{"formula": "Co6Fe", "sg": "#148", "xc": "r2SCAN with spin–orbit coupling", "μ_orb of Fe (spins ∥ c) [μB]": 0.051, "Fe orbital moment for magnetization along the a axis [μB]": 0.052}
{"formula": "RhRu4V5", "sg": "#123", "xc": "r2SCAN with spin–orbit coupling", "μ_orb of Rh (spins ∥ c) [μB]": 0.007, "Rh orbital moment for magnetization along the a axis [μB]": 0.000}
{"formula": "CuCoZrHf", "sg": "#38", "xc": "r2SCAN with spin–orbit coupling", "Co orbital moment for magnetization along the a axis [μB]": 0.045}
{"formula": "Ti2VFe3", "sg": "P4/mmm", "xc": "r2SCAN with spin–orbit coupling", "μ_orb of Ti (spins ∥ c) [μB]": -0.022, "Ti orbital moment for magnetization along the a axis [μB]": -0.022}
{"formula": "RuFeBa2O6", "sg": "#225", "xc": "r2SCAN with spin–orbit coupling", "Fe orbital moment for magnetization along [1 1 −1] [μB]": 0.023, "Ru orbital moment for magnetization along [1 1 −1] [μB]": -0.012, "Fe orbital moment for magnetization along [1 −1 0] [μB]": 0.022, "Ru orbital moment for magnetization along [1 −1 0] [μB]": -0.013}
{"formula": "CoNaKO3", "sg": "#15", "xc": "r2SCAN with spin–orbit coupling", "orbital moment of Co with magnetisation in the [0.83 0 1] direction [μB]": 0.025}
{"formula": "Pt6Fe5Ta", "sg": "#65", "xc": "r2SCAN with spin–orbit coupling", "Ta orbital moment for magnetization along the a axis [μB]": -0.044}
{"formula": "CoY2Se", "sg": "#63", "xc": "r2SCAN with spin–orbit coupling", "Co orbital moment for magnetization along the a axis [μB]": 0.066}
{"formula": "TiFe2Pt9", "sg": "P4/mmm", "xc": "r2SCAN with spin–orbit coupling", "Fe orbital moment for magnetization along the a axis [μB]": 0.057, "μ_orb of Fe (spins ∥ c) [μB]": 0.058}
{"formula": "Ti5Co4Au", "sg": "P4/mmm", "xc": "r2SCAN with spin–orbit coupling", "Au orbital moment for magnetization along the a axis [μB]": -0.013}
{"formula": "V2MnS4", "sg": "#12", "xc": "r2SCAN with spin–orbit coupling", "orbital moment of Mn with magnetisation in the [−0.06 0 1] direction [μB]": 0.007, "orbital moment of V with magnetisation in the [−0.06 0 1] direction [μB]": -0.023, "Mn orbital moment for magnetization along the b axis [μB]": 0.007}
{"formula": "CoMoP", "sg": "#189", "xc": "r2SCAN with spin–orbit coupling", "Co orbital moment for magnetization along the a axis [μB]": 0.015}